Simulation summary

* NiAgZr2 (No. 123): PBEsol elastic constant C13 114.8 GPa, elastic constant C33 173.4 GPa, elastic constant C44 57.58 GPa, Poisson's ratio (Hill average) 0.380, longitudinal speed of sound in a polycrystal 4.474 km/s, transverse speed of sound in a polycrystal 1.965 km/s